Simulation summary

Calculations on a surface Co atom (bonded to 9 Co, and to S of the adsorbate; 0.1 Å above the adsorbate-free surface's top heavy atom; one of 3 alike) beside reacted SOCl2 (split into S (on Co), O (on Co) and 2 × Cl (on Co)) on bare Co(0001) (coverage 1.19 per nm²) with r2SCAN ΔSCF on r2SCAN+rVV10 geometries (remark: its calibration, in a metal, may not carry over; other products may be lower; about the mean of a spin-split line) yield a Co 2p3/2 core-level binding energy (CLBE, Fermi-level reference, aligned to one measured peak) of 778.29 eV.